HSE06 gives La2EuH8 [No. 71] a theoretical least direct gap of 1.21 eV.
HSE06 gives Rh2Te2BrCl [No. 8] a theoretical least direct gap of 1.53 eV, a theoretical band gap with spin-orbit coupling of 1.45 eV and a theoretical least direct gap with spin-orbit coupling of 1.49 eV.